Calculations on H interstitial in 1:2:1 (In:Ga:Zn) amorphous In-Ga-Zn oxide (171-atom supercell, sample 3, E_F at the CBM, referenced to ½H2) with r2SCAN (remark: a learned potential made the glass; the activation energy is too high, to judge by measurements) yield a sum of the lowest formation energy and the long-range migration barrier, charge +1 of 0.42 eV.